First-principles data

(C4H5O2N3)(NH3) [P1] | HSE06+D3 | E_f -0.42 eV atom⁻¹
4Hb-tantalum(IV) selenide [P6_3/mmc] | DFT (PBEsol) | E_f -0.84 eV atom⁻¹